DFT results

Within r2SCAN, Cu₂HgSiTeS₃ (space group Cm) is found to have an rms vibrational amplitude of Si in the b direction at 298 K of 0.092 Å and an rms vibrational amplitude of Te in the b direction at 298 K of 0.106 Å. orthorhombic Zn₂SnO₄ (001) [spinel (100)] covered by tetragonal MnGa (001) was studied in r²SCAN+rVV10 with HSE06 band edges (remark: this method failed a lab check: a barrier's change between two metals on one substrate), where its n-type Schottky barrier equals 0.23 eV and its p-type Schottky barrier equals 2.58 eV. PtAu₂Bi₄ (space group Cmmm) was studied in r²SCAN+rVV10, where its main component V_zz of the EFG tensor at Pt equals 6.07 ×10²¹ V/m², its electric field gradient asymmetry η at the platinum nucleus equals 0.72, its main component V_zz of the EFG tensor at Au equals 16.2 ×10²¹ V/m², its electric field gradient asymmetry η at the gold nucleus equals 0.88, its absolute value of the nuclear quadrupole coupling constant of gold equals 214 MHz and its highest ν_NQR(Au) equals 120 MHz. the LuB₂/ZnO (0001̄) metal-semiconductor junction was studied in r2SCAN, where its areal energy density of the interface equals -5.05 J m⁻². Within r2SCAN, a-Mn₄₇P₂₄Sc₁₅Co₁₄ (remark: a learned potential made the glass) is found to have a S_vib at room temperature of 3.51 k_B per atom and a zero-point vibrational energy (ZPVE) of 38.5 meV per atom. CuHTe (space group P1̄) was studied in r²SCAN+rVV10, where its luminous transmittance T_lum for a 10 nm thin film equals 71 %. A F-on-S substitution (F_S) in RbCu₂VS₄ (space group Ama2) (at (0.25, 0.3, 0.51) on the 4b Wyckoff position) was studied in r²SCAN with HSE06 band edges (remark: further charges may be stable), where its number of unpaired spins in charge state -1 equals 2. Within r2SCAN, the Yb/Ge (001) metal-semiconductor junction is found to have an areal energy density of the interface of -2.04 J m⁻². Fe₂As (space group P4/nmm) was studied in r²SCAN + SOC, where its magnetocrystalline anisotropy coefficient equals -1.13 MJ/m³ and its magnetocrystalline energy equals -0.15 meV per magnetic atom. Within r2SCAN, ZrTi₂Bi (space group Cmcm) (remark: The state that began with all its spins parallel has moments of quite other sizes, and lies 26 meV per spin above this order in r2SCAN, which is far less than in the model. So its spins don't follow the model, and none of these values can be relied on) is found to have a Néel point of 179 K, a magnon bandwidth W of 352 meV and a lowest magnon propagation speed of 28 km s⁻¹. Ag(111) on LiTaO3(11−20) (lithium niobate structure) was studied in r²SCAN+rVV10 (remark: this method failed a lab check: a work of adhesion's change between two substrates), where its ideal work of separation (W_sep) equals 0.49 J m⁻², its adhesion energy W_ad (capped at twice the metal's surface energy) equals 0.49 J m⁻² and its contact angle θ equals 127 deg. Within r²SCAN+rVV10, Pd₃IrSe₈ (space group R3̄m) is found to have a main component V_zz of the EFG tensor at Ir of 11.6 ×10²¹ V/m², an electric field gradient asymmetry η at the iridium nucleus of 0.00, an absolute value of the nuclear quadrupole coupling constant of iridium of 229 MHz and a highest ν_NQR(Ir) of 115 MHz. A Si-on-vanadium substitution (Si_V) in CaV₂O₆ (space group C2/m) (in the growth environment that most promotes this defect) was studied in r²SCAN with HSE06 band edges (remark: further charges may be stable), where its formation energy for E_F in the middle of the band gap equals 2.59 eV. Within r2SCAN, Au-197 Moessbauer spectrometry of BaSrAuGe₂Si (space group Fmmm) is found to have a gold quadrupole splitting Δ of 3.86 mm/s, a main component V_zz of the EFG tensor at Au of 36.1 ×10²¹ V/m² and an electric field gradient asymmetry η at the gold nucleus of 0.22. P4/nmm BiOBr(001) on R-3m SrCN2(11-20) was studied in r²SCAN+rVV10 with HSE06 band edges (remark: this method missed its lab check), where its barrier height for electrons going from SrCN₂ to BiOBr equals -4.39 eV. SrMnN₂ (space group P2₁/c) was studied in r2SCAN, where its asymptotic Curie temperature equals 68 K. Within r²SCAN + SOC, SnVSe₂ (space group P6₃/mmc) is found to have a magnetocrystalline anisotropy coefficient of 0.10 MJ/m³ and a magnetocrystalline energy of 0.058 meV per magnetic atom. A neutral vacant Ga site (Va_Ga) in Ga₂GeO₄ (space group Ama2) (Ga-rich regime) was studied in r2SCAN (remark: ends as Ge on Ga's site beside a vacancy of Ge), where its energy of formation equals 3.69 eV. A Co-on-Al substitution (Co_Al) in AgCd₂AlO₄ (space group I4̄2m) (chemical potential limit: equilibrium with host decomposition phases) was studied in r²SCAN with HSE06 band edges, where its formation energy in the +2 charge state with the Fermi level at the valence band maximum equals -0.01 eV, its formation energy in the +1 charge state with the Fermi level at the valence band maximum equals -0.29 eV and its formation energy in the 0 charge state with the Fermi level at the valence band maximum equals 0.92 eV. Within r²SCAN + SOC, Ni₂RhZn (space group Cmmm) is found to have a magnetocrystalline anisotropy coefficient of 0.0034 MJ/m³ and a magnetocrystalline energy of 0.0003 meV per magnetic atom. orthorhombic ScAlN₂ (010) [wurtzite (10-10)] with a monoclinic BiScO₃ (010) overlayer was studied in r²SCAN+rVV10, where its interfacial dipole equals 0.37 eV. Within r2SCAN, Ba2Ag6AuZn (space group C2/m) is found to have a main component V_zz of the EFG tensor at Au of -29.4 ×10²¹ V/m² and an electric field gradient asymmetry η at the gold nucleus of 0.23. Within HSE06 + SOC, valence-band holes in TlF₃ (space group Pnma) (remark: The holes are so heavy that they may hop rather than move in bands, which the calculation assumes) is found to have a thermopower S with 1e+18 carriers/cm³ at 600 K of 910 μV K⁻¹, a thermopower S with 1e+19 carriers/cm³ at 600 K of 711 μV K⁻¹, a thermopower S with 1e+20 carriers/cm³ at 600 K of 513 μV K⁻¹ and a thermopower S with 1e+21 carriers/cm³ at 600 K of 314 μV K⁻¹. The random-alloy phase of Cu₂Hg₀.₇₅Fe₀.₂₅GeS₄ (space group I4̄2m) was studied in r2SCAN, where its alloy formation energy relative to the end members equals 2.5 meV per atom and its net spin magnetization equals 0.00 Bohr magnetons per atom.